First-principles data

According to DFT (r2SCAN), the Rh-N pair (Rh on Cu's site and interstitial N) in Cu (space group Fm-3m) (108-site supercell, 3.09 Å apart, sharing 3 host neighbours, N beside 6 Cu) has a shortest N-Cu distance of 1.91 Å.